Compound; Symmetry; System; Method; Remark; Result
Pb₂HfTiO₆; P4/mmm; with the lattice vectors of Pb₂HfZrO₆; DFT (PBEsol); doubtful; reciprocal of the direction-averaged inverse hole effective mass 1.683 mₑ
PbSnO₂; P4mm; uniaxial strain ∥ [001]: -2%; PBE+D3; -; lowest optical phonon frequency at Γ (imaginary shown as negative) 95.53 cm⁻¹
Sn₂ZrGeS₄Se₄; C2; -; PET-OMat-S+D3(BJ) (machine-learned potential); doubtful: it relaxed to a cell whose proportions differ from the given one's by over 8%; volume per atom 28 Å^3/atom
Mg₂SnS₄; Pnma; uniaxial strain ∥ [010]: +2.4%; DFT-LDA; -; reciprocal of the direction-averaged inverse hole effective mass 0.883 mₑ
RuWO₅; I4mm; -; LAK; -; magnetic moment 0.3 μ_B/atom
CdZn₂O₃; Imm2; -; DFT (PBEsol); without LO-TO splitting; highest Γ-point phonon frequency 528 cm⁻¹
KLuAg₈Sb₄; C2/m; external pressure of 4.5 GPa; DFT (PBE); -; volume per atom 21 Å^3/atom
SrNbSbS6; P312; -1.5% uniaxial strain along [0001]; DFT-LDA; -; mean transverse normal strain 0.319 %